crystal & space group & method & density [g/cm³] & mean distance to the nearest neighbour [Å] & lattice constant a [Å] & lattice constant b [Å] & lattice constant c [Å] & β of the conventional cell [°] \\
\hline
HfTaNb4B8 & #12 & r²SCAN & 9.180 & 2.080 & 4.581 & 14.11 & 4.582 & 93.20 \\